Crystal	Space group	Case	Functional	Remark	Result
Pd₆SiSb₂	P-62m, hexagonal	-	DFT (r2SCAN)	-	energy of formation -0.53 eV/atom
ZrSnS₂Te₂	P-3m1, trigonal	neutral Te_Sn, 24 atoms per supercell, pure elements as reference	MACE-MPA-0 (machine-learned potential)	doubtful: it includes the strain energy of another functional's geometry	defect formation energy 0.38 eV
Sr₃CaMgIn₃	R3m, rhombohedral	-	DFT (r2SCAN)	-	bulk modulus 30 GPa
Zn₄SeTe₂S	Cm, monoclinic	-	DFT-PBEsol	-	mean electron mass 0.11 m_e
Mg₂YAu₂	I4/mmm, tetragonal	-	WC	-	computed band gap 0.00 eV
M'-YTaO4	P2/c	Na substituting for Ta, 12.5% Na	BLYP	-	net spin moment of the cell 4 μB; largest spin moment on one atom 0.642 μB
MgRh2Al	P4/mmm	neutral Rh-on-Mg antisite, 32-atom cell, from the pure elements	DFT-PBEsol	-	defect formation energy 1.67 eV
ScPd₅S	P4/mmm, tetragonal	neutral V_S, cell size N_atoms = 28	DFT (r2SCAN)	-	density of states within about 0.4 eV of the Fermi level 0.355 states/eV per atom
GaBr2	-	(001) film, about 10 Å thick	r2SCAN+rVV10	-	ionization energy 6.94 eV
PdAgZnIn	F-43m, cubic	-	PET-OMat-S (machine-learned potential)	-	energy of formation -0.25 eV/atom
Sc₄O₅	I4/m, tetragonal	-	DFT (r2SCAN)	-	energy of formation -3.50 eV/atom
zinc-blende MgSe	F-43m	Re substituting for Mg, 1 in 27	DFT (r2SCAN)	-	net spin moment of the cell 0.997 μB; largest spin moment on one atom 0.618 μB
Ag₂CuAl₄	R3m, rhombohedral	In_Al (next to 3 Ag, 6 Al and 3 Cu), 1/16 substitution	r2SCAN+rVV10	-	density of states within about 0.4 eV of the Fermi level 0.319 states/eV per atom
Hg3In2GaTe3I3	P31m	-	rVV10	-	volume 36.7 Å³/atom
YScTa₂Ir₄Sb₂P₂	Pm, monoclinic	-	TPSS	-	computed band gap 0.56 eV
RbAu₂PSe₄(001) slab	I222, orthorhombic	13.1-Å-thick slab	DFT (r2SCAN)	-	surface energy 0.15 J/m2
Ca₂Mg₃Ir(10-10) slab	P6₃/mmc, hexagonal	5.1-Å-thick slab	hybrid DFT (HSE06)	-	work function 2.74 eV
CrAl	Fd-3m, cubic	Mn_Cr, 1/16 substitution	DFT-PBEsol	doubtful: the moment doesn't fit the electron count, so bands are partly filled on this k-mesh	net spin moment of the cell 0.698 μB; largest spin moment on one atom 1.176 μB
Cd4MnS4Se	I-4	-	MACE-MPA-0 (machine-learned potential)	without LO-TO splitting	top optical phonon 284 cm-1
AgNO₃	P2₁2₁2, orthorhombic	-	DD-r2SCANH	-	computed widest gap near the Fermi level 5.221 eV; computed gap between filled and empty levels 5.221 eV
MgC5P2H16O9Cl2	P-1	neutral O vacancy (site 1 of 9), 70-atom cell, from the pure elements	rVV10	-	defect formation energy 3.47 eV
ScRh2Si2	I4/mmm	Ni substituting for Rh, 1 in 10	DFT (r2SCAN)	-	substitution energy 0.92 eV
L12 TiIr₃	Pm-3m, cubic	Ni_Ir, 1/24 substitution	DFT (r2SCAN)	-	density of states within about 0.4 eV of the Fermi level 0.694 states/eV per atom
Rh6SnSb	Fm-3m	-	DFT (r2SCAN)	-	lattice constant a 7.850 Å